Simulation summary

BLYP predicts that NiF3 (R-3c) (on the lattice of PdF3) (remark: doubtful) has a spin polarisation near the Fermi level of -47.14 %.

LAK predicts that LaCuAl<sub>6</sub> (P4/mmm) has a density of states within about 0.2 eV of the Fermi level of 0.225 states/eV per atom.

DFT (PBEsol) predicts that NbSnO4 (P213) has a lowest optical phonon at the zone centre (negative if imaginary) of -120.1 cm⁻¹.

DFT (r2SCAN) gives Pb<sub>2</sub>ZnSSe<sub>2</sub> (Imm2) an energy of formation of -0.58 eV per atom.